Simulation summary

At the CCSD(T)//ωB97X-D3(BJ) level, the electron-induced loss of a singly charged chlorine cation from gas-phase GaCl<sub>3</sub>(CO) leaving neutral GaCl<sub>2</sub>(CO) and 2 free electrons (remark: not checked against measurements) shows a thermochemical threshold at 0 K of 17.22 eV.